DFT results

optB88-vdW run on AlBP2 (C2/m, No. 12), 8 GPa finished: average volume per atom = 13.8 Å³/atom